DFT results

tetragonal NaLi2TcO4 (I-42m) was studied in r2SCAN, where its sodium electric field gradient (Vzz) equals 0.94 ×10²¹ V/m², its quadrupole asymmetry parameter for sodium equals 0.00, its modulus of the sodium nuclear quadrupole coupling e²Qq/h equals 2.37 MHz, its highest NQR transition frequency for Na equals 1.18 MHz, its lithium electric field gradient (Vzz) equals 0.24 ×10²¹ V/m² and its quadrupole asymmetry parameter for lithium equals 0.01.
monoclinic Sr2GeAsP (P2_1/m) was studied in r2SCAN+rVV10, where its germanium electric field gradient (Vzz) equals -8.11 ×10²¹ V/m², its quadrupole asymmetry parameter for germanium equals 0.98, its modulus of the germanium nuclear quadrupole coupling e²Qq/h equals 38.5 MHz, its highest NQR transition frequency for Ge equals 5.88 MHz, its arsenic electric field gradient (Vzz) equals 21.4 ×10²¹ V/m² and its quadrupole asymmetry parameter for arsenic equals 0.45.
Within r2SCAN, Y5Ni2Al (I4/mcm) is found to have a nickel electric field gradient (Vzz) of -4.25 ×10²¹ V/m², a quadrupole asymmetry parameter for nickel of 0.03, a modulus of the nickel nuclear quadrupole coupling e²Qq/h of 16.7 MHz, a highest NQR transition frequency for Ni of 8.33 MHz, an aluminum electric field gradient (Vzz) of -0.97 ×10²¹ V/m² and a quadrupole asymmetry parameter for aluminum of 0.00.
trigonal Cs2Bi2Al2O7 (P-3m1) was studied in r2SCAN, where its cesium electric field gradient (Vzz) equals 4.45 ×10²¹ V/m², its quadrupole asymmetry parameter for cesium equals 0.00, its modulus of the cesium nuclear quadrupole coupling e²Qq/h equals 0.369 MHz, its highest NQR transition frequency for Cs equals 0.079 MHz, its bismuth electric field gradient (Vzz) equals -50.4 ×10²¹ V/m² and its quadrupole asymmetry parameter for bismuth equals 0.00.
Within r2SCAN+rVV10, monoclinic AlSb2S4Cl (C2/m) is found to have an aluminum electric field gradient (Vzz) of -2.55 ×10²¹ V/m², a quadrupole asymmetry parameter for aluminum of 0.54, a modulus of the aluminum nuclear quadrupole coupling e²Qq/h of 9.04 MHz, a highest NQR transition frequency for Al of 2.58 MHz, a chlorine electric field gradient (Vzz) of -7.17 ×10²¹ V/m² and a quadrupole asymmetry parameter for chlorine of 0.94.
tetragonal Rb2NaNbTe4 (I-42m) was studied in r2SCAN+rVV10, where its tellurium electric field gradient (Vzz) equals 3.69 ×10²¹ V/m² and its quadrupole asymmetry parameter for tellurium equals 0.07.
Within r2SCAN, monoclinic CaScF5 (C2/c) is found to have a calcium electric field gradient (Vzz) of -3.28 ×10²¹ V/m², a quadrupole asymmetry parameter for calcium of 0.28, a modulus of the calcium nuclear quadrupole coupling e²Qq/h of 3.24 MHz, a highest NQR transition frequency for Ca of 0.688 MHz, a scandium electric field gradient (Vzz) of 4.36 ×10²¹ V/m² and a quadrupole asymmetry parameter for scandium of 0.70.
monoclinic Ca2Ru2As2N (C2/m) was studied in r2SCAN, where its nitrogen electric field gradient (Vzz) equals -1.83 ×10²¹ V/m², its quadrupole asymmetry parameter for nitrogen equals 0.32, its modulus of the nitrogen nuclear quadrupole coupling e²Qq/h equals 0.905 MHz and its highest NQR transition frequency for N equals 0.752 MHz.